Calculated properties

At the r2SCAN meta-GGA level, Ti2Ga on H-terminated diamond(111) shows an interfacial energy of 0.82 J/m2.
At the r2SCAN meta-GGA level, a WB2/AlN(10-10) stack shows an interfacial energy of 2.39 J/m2.
According to r2SCAN meta-GGA, WC on 6H-SiC(000-1) has an interfacial energy of 3.01 J/m2.
According to r2SCAN meta-GGA, a Zr5Ge3/AlGaAs2(110) stack has an interfacial energy of 0.25 J/m2.
At the r2SCAN meta-GGA level, a NbIr/3C-SiC(001) stack shows an interfacial energy of 1.84 J/m2.
At the r2SCAN meta-GGA level, a TiAl/ZnSe(110) stack shows an interfacial energy of 0.15 J/m2.
According to r2SCAN meta-GGA, an AuGa2/Ge(110) stack has an interfacial energy of 0.54 J/m2.
According to r2SCAN meta-GGA, a PdSn3/β-Ga2O3(100) stack has an interfacial energy of 1.20 J/m2.
At the r2SCAN meta-GGA level, a TaRh3/Ga2AsP(001) stack shows an interfacial energy of 0.15 J/m2.
At the r2SCAN meta-GGA level, ScAg on Si(110) shows an interfacial energy of 0.12 J/m2.
According to r2SCAN meta-GGA, a Pt2Sn3/ZnS(001) stack has an interfacial energy of 0.98 J/m2.
At the r2SCAN meta-GGA level, InP3 on 4H-SiC(0001) shows an interfacial energy of 1.58 J/m2.
According to r2SCAN meta-GGA, a HfRh/3C-SiC(110) stack has an interfacial energy of 0.15 J/m2.
According to r2SCAN meta-GGA, a ScNi/BeTe(001) stack has an interfacial energy of -0.09 J/m2.
According to r2SCAN meta-GGA, a Ru/GaAs(001) stack has an interfacial energy of 1.46 J/m2.
At the r2SCAN meta-GGA level, a MgRh/GaAs(001) stack shows an interfacial energy of 0.36 J/m2.
At the r2SCAN meta-GGA level, an Au2Pb/AlN(000-1) stack shows an interfacial energy of 1.44 J/m2.
According to r2SCAN meta-GGA, a Gd/ZnTe(110) stack has an interfacial energy of -2.41 J/m2.
At the r2SCAN meta-GGA level, a La2Ni3/Ga2AsSb(001) stack shows an interfacial energy of -1.87 J/m2.
At the r2SCAN meta-GGA level, HfRh3 on InAlAs2(001) shows an interfacial energy of 0.44 J/m2.
At the r2SCAN meta-GGA level, a La/InAlAs2(110) stack shows an interfacial energy of -3.42 J/m2.
At the r2SCAN meta-GGA level, a PdGe/SiGe(001) stack shows an interfacial energy of 0.94 J/m2.
According to r2SCAN meta-GGA, a MgLa/AlGaAs2(110) stack has an interfacial energy of -2.66 J/m2.
According to r2SCAN meta-GGA, Zr2Rh on BP(110) has an interfacial energy of -0.45 J/m2.